Computed values

At the r2SCAN+rVV10 level, Ce1 Cs4 La3 Te8 (space group R-3m) shows a magnetisation μ0M of 0.017 T.
At the r²SCAN level, Mn2 Sc6 Zn1 (space group Immm) shows a magnetisation μ0M of 0.26 T and a spin polarisation at the Fermi level of -9 %.
According to r2SCAN+U, K4LiPu3O12 (space group P1) has a magnetisation μ0M of 0.19 T.
According to r2SCAN+U+rVV10, Cs3 I8 Rb3 V1 (space group R-3m) has a magnetisation μ0M of 0.044 T.
At the r²SCAN level, Ni15 Sb4 Zr1 (space group P4/mmm) shows a magnetisation μ0M of 0.042 T and a spin polarisation at the Fermi level of 15 %.
According to r2SCAN+U, Cr1 Nb2 O9 Sr3 (space group P-3m1) has a magnetisation μ0M of 0.12 T and a spin polarisation at the Fermi level of -100 %.
According to r2SCAN+U+rVV10, CsPuVI6 (space group P312) has a magnetisation μ0M of 0.22 T.
At the r2SCAN+U level, Sr3Fe2TiO9 (space group P4/mmm) shows a magnetisation μ0M of 0.54 T and a spin polarisation at the Fermi level of 92 %.
At the r²SCAN level, Al3 Y3 Zn1 (space group C2/m) shows a magnetisation μ0M of 0.051 T and a spin polarisation at the Fermi level of 25 %.
According to r2SCAN+U, Gd1 O6 V1 Yb2 (space group C2/m) has a magnetisation μ0M of 0.64 T and a spin polarisation at the Fermi level of 100 %.
According to r²SCAN, Am1 K3 O4 (space group P2/c) has a magnetisation μ0M of 0.33 T.
According to r²SCAN, Cr1 O5 P2 Rb1 S2 (space group C2) has a magnetisation μ0M of 0.17 T.
At the r²SCAN level, Ti5MoZn2 (space group I4/mmm) shows a magnetisation μ0M of 0.28 T and a spin polarisation at the Fermi level of -8 %.
At the r2SCAN+U level, Ba1 La4 Mn5 O15 (space group C2/m) shows a magnetisation μ0M of 0.74 T and a spin polarisation at the Fermi level of 100 %.
According to r²SCAN, Ca2 Mn12 P7 (space group P-6) has a magnetisation μ0M of 0.080 T and a spin polarisation at the Fermi level of -3 %.
At the r²SCAN level, Zr5AlPb2 (space group I4/mcm) shows a magnetisation μ0M of 0.047 T and a spin polarisation at the Fermi level of -32 %.